DFT results

| compound | space group | case | functional | remark | result |
|---|---|---|---|---|---|
| formation of Mo(C6H6)(NH3)* and C6H6* from Mo(C6H6)2(NH3)* on the Mo/N-terminated (001) facet of β-phase Mo2N | - | - | harmonic transition-state theory on rev-vdW-DF2 | this method missed its lab check on barriers; an adsorbate's ring lies on the surface, and has nearly left its metal | log₁₀ of the forward rate constant kf (s⁻¹) at 200 °C 6.5; log₁₀ of the forward rate constant kf (s⁻¹) at 300 °C 7.8; log₁₀ of the forward rate constant kf (s⁻¹) at 400 °C 8.7 |
| amorphous Ta2O5 with 4.7 OH groups/nm² | - | surface O atom (bonded to Ta; accepting an H bond from N; 0.4 Å below the adsorbate-free surface's top heavy atom) beside reacted SiMe3(NMe2) (turned into C5H16NSi (with H from the slab, with no bond to the surface)), coverage = 0.79/nm2 | r²SCAN+rVV10 | one small patch, and a learned potential made the glass; the surface is metastable, as it has a lower form; other products may be lower | bonded O–Ta distance 1.77 Å; H···A contact length of the accepted hydrogen bond (D = N) 1.53 Å |
| theta-Al2O3 | C2/m | magnesium-for-aluminum substitution adjacent to a magnesium-for-aluminum substitution (MgAl–MgAl), global-minimum configuration found for each charge state | HSEsol | the pair may not be bound; not checked against measurements | (0/-) level relative to the valence band maximum 0.64 eV; pressure dependence of the (0/-1) level above EV, d(ET − EV)/dP -3 meV/GPa; pressure coefficient of EC − ε(0/-1) 48 meV/GPa |
| Mo on the Sc site at the Σ5 (310)[001] symmetric tilt grain boundary of L1_2 Al3Sc | - | segregant areal density 0.95 nm^-2 | GGA-PBEsol | not checked against measurements | segregation energy from the same sort of site in bulk Al3Sc (negative if bound) at the most stable site -0.70 eV |
| bare anatase TiO2(101) | - | surface O atom (bonded to 2 Ti, and to In of the adsorbate; level with the adsorbate-free surface's top heavy atom) beside intact adsorbed InMe3, coverage 0.86 per nm² | HSE06 ΔSCF on r²SCAN+rVV10 geometries | its lab check passed, but had no case like this | O 1s binding energy (referenced to the vacuum level of the adsorbate-free surface, calibrated to one measured line) 535.70 eV; XPS chemical shift of O 1s from the substrate component 0.06 eV |
| cubic ordered Mg0.75Cd0.25Te | P-43m | oxygen-for-tellurium substitution (OTe), chemically ordered alloy | DD-RSH-CAM | a charge may not be stable | zero-phonon energy for hole capture at a centre of charge -1 2.94 eV; relaxation energy for hole capture in charge state -1 0.80 eV; average phonon energy ⟨ħω⟩ for hole trapping at a defect of charge -1 22 meV; ΔEb (classical, nonradiative hole capture, q = -1) 1.44 eV; vertical emission energy for radiative hole capture by the -1 state 2.14 eV; emission linewidth at 300 K for hole capture by the -1 charge state 0.49 eV |
| V_O near the Al2O3/In0.5Ga0.5As(110) interface | - | 2.5 Å into the amorphous Al2O3 from interface 2, the lower (110) face of In0.5Ga0.5As against Al2O3, at a site bonded to 3 Al | TASK | one site in one model; includes a wider rearrangement of the stack; not converged with the cell's size; a lower structure may be missing; the same calculation in HSE06 missed its lab check | effective Hubbard correlation energy U of the defect at charge +1 -1.46 eV |
| a free-standing (100) film of 6 cation layers cut from cubic (fluorite, Fm-3m) CeO2 | - | with 3 HF taken up on each face per 29 Å² cell | one-shot HSE06 on r²SCAN+rVV10 orbitals and geometries | this method missed its lab check; some molecules are loosely bound and turn easily; sensitive to the arrangement of H; the k-mesh can miss a band edge | bulk-referenced ionization potential (average of the two surfaces) 8.24 eV |